Calculated properties

When Sn2GeSi [P3m1] is calculated with GGA-PBEsol, the D(E) averaged from about 0.4 eV below to about 0.4 eV above EF is 0.150 states/eV per atom.

When ScTi3N4 [Pm-3m, #221] is calculated with GGA-PBE (remark: doubtful), the D(E) averaged from about 0.4 eV below to about 0.4 eV above EF is 0.394 states/eV per atom.